DFT results

HSE06 gives the (10-10) surface of V₄Au₂CN [P-3m1] (12.6 Å thick film) (remark: doubtful: it includes the strain energy of another functional's geometry) a surface energy of 2.54 J/m2.
PBEsol predicts that the (110) surface of Sc₄AuGa₃ [P4/mmm] (7.1 Å thick film) has a surface energy of 1.33 J/m2.
MACE-MPA-0 (machine-learned potential) gives the (11-20) surface of HfZrN2 [P-6m2] (6.3 Å film) a surface energy of 2.19 J/m2.
HSE06 gives the (11-20) surface of CaZnGe [P6₃/mmc] (8.5 Å thick film) (remark: doubtful: it includes the strain energy of another functional's geometry) a surface energy of 1.06 J/m2.
optB88-vdW predicts that the (100) surface of orthorhombic iron disulphide (8.8 Å thick film) (remark: doubtful: it includes the strain energy of another functional's geometry) has a surface energy of 2.10 J/m2.
PET-OMAD-S (machine-learned potential) gives the (110) surface of Ag₃CuAl₂ [P4mm] (6.4 Å thick film) a surface energy of 1.13 J/m2.
EAM (force field) gives the (110) surface of Co3Pt4Cu [P4/mmm] (5.7 Å film) a surface energy of 2.52 J/m2.
MACE-MPA-0 (machine-learned potential) gives the (100) surface of MgLaSn [P4/nmm] (13.8 Å thick film) a surface energy of 0.81 J/m2.
PET-OMat-S (machine-learned potential) gives the (110) surface of HfTi₂V₂N₅ [I4/mmm] (8.5 Å thick film) a surface energy of 0.93 J/m2.
PET-MAD-S 1.6 (machine-learned potential) gives the (001) surface of vanadium tetraphosphide [C2/c] (5.4 Å thick film) a surface energy of 0.94 J/m2.
PET-MAD-S 1.6 (machine-learned potential) predicts that the (11-20) surface of NbMoRuC [P-6m2] (4.5 Å thick film) has a surface energy of 2.77 J/m2.
r2SCAN+D4 gives the (010) surface of Sr₅Ca₂ [C2/m] (8.7 Å thick film) a surface energy of 0.42 J/m2.
r2SCAN gives the (001) surface of NiBiSe [P2₁3] (9.2 Å thick film) a surface energy of 0.49 J/m2.
rev-vdW-DF2 predicts that the (100) surface of ordered Ga₀.₆Al₀.₄Sb [C2] (9.7 Å thick film) (remark: doubtful: it includes the strain energy of another functional's geometry) has a surface energy of 0.76 J/m2.
PBEsol predicts that the (11-20) surface of Hf2CSe [R3m] (8.4 Å film) has a surface energy of 2.33 J/m2.
PET-MAD-S 1.6 (machine-learned potential) predicts that the (100) surface of BaNiGe [Pnma] (8.8 Å thick film) has a surface energy of 0.75 J/m2.